tetragonal Sr2MgCrO6 (I4/m) by GGA-PBEsol → ΔH_f -2.49 eV per atom
9R-BaRuO3 (R-3m) by WC → average DOS within approximately ±0.4 eV of the Fermi level 0.598 states/eV per atom
hexagonal WNb5C6 (P-6m2) by GGA-PBEsol → mass per unit volume 8.946 g/cm³, average nearest-neighbor distance ⟨d_NN⟩ 2.232 Å, unit-cell parameter a 3.002 Å, lattice constant c 17.14 Å, average distance from the Nb site to its 6 nearest neighbors 2.256 Å
1T-silicon ditelluride (P-3m1), uniaxial strain ∥ [11-20]: -1% by BEEF-vdW (remark: without LO-TO splitting) → top zone-centre optical mode 297 1/cm
NiAlGe (F-43m), +0.8% uniaxial strain along [110] by SevenNet-l3i5 (machine-learned potential) (remark: without LO-TO splitting) → top zone-centre optical mode 278 1/cm
tetragonal MgAuZn2Se4 (I-42m), biaxially strained by +2.4% in the (001) plane by r²SCAN+SOC → average DOS within approximately ±0.2 eV of the Fermi level 0.687 states/eV per atom, strain energy per atom 4.041 meV/atom, average in-plane stress (tensile positive) 1.066 GPa
cubic NbRu2In (Fm-3m) by PBEsol+DMFT → largest local d moment surviving at long times in the paramagnet 0.080 Bohr magnetons, maximum equal-time d-shell moment 1.651 Bohr magnetons
monoclinic Pb4SSeTe2 (Pm) by r²SCAN (remark: doubtful) → average electron effective mass 0.92 m_0